Calculated properties

Within rVV10, Ta incorporated on the W sublattice (Ta(W)) (site 1 of 4) in ordered WS0.25Te1.75 (No. 1) (substitution level 1/8) (remark: doubtful: it relaxed to a cell whose proportions differ from the given one's by over 8%) is found to have a substitution energy E_sub of -0.88 eV.
Mg incorporated on the In sublattice (Mg(In)) in In2Zr9Sc (No. 123) (substitution level 1/8) was studied in PET-OMat-S (machine-learned potential), where its substitution energy E_sub equals 1.02 eV.